First-principles data

formula & system & method & remark & reactive adsorption energy from the gas (negative if exothermic) [eV] \\
\hline
CF$_{2}$ adsorbed on α-cristobalite SiO$_{2}$(101) with a mixed termination of 2.4 trimethylsiloxy and 2.4 OH nm⁻² & coverage 0.61 per nm², reacted: CHF2 (with H from the surface, on C) & ωB97M-V//r2SCAN+rVV10 & not checked against measurements; one of several forms of this termination; other products may be lower & -2.67 \\